Crystal, Space group, System, Method, Remark, Result
ZnSe, F-43m, "antiphase boundary on (110), after sliding sideways from the ideal structure, under 2% tensile biaxial strain in the plane", DFT (r2SCAN), -, expansion normal to the fault plane 0.164 angstrom
aluminum nitride, P63mc, "IDB*-type inversion domain boundary on the (10-10) plane, at a hole carrier density n_h of 10×10^20 cm^-3", DFT (r2SCAN), -, expansion normal to the fault plane 0.028 angstrom
midpoint of the 1/6[11-2](111) slip path in a random fcc Cu0.25Au0.75 alloy, -, segregation not included, DFT (r2SCAN), rough, dilation normal to the fault plane 0.07 angstrom
boron arsenide, F-43m, "coherent twin boundary with (111) as the twin plane, rotation twin, n = 10×10²⁰ cm⁻³", DFT (r2SCAN), -, expansion normal to the fault plane 0.00 angstrom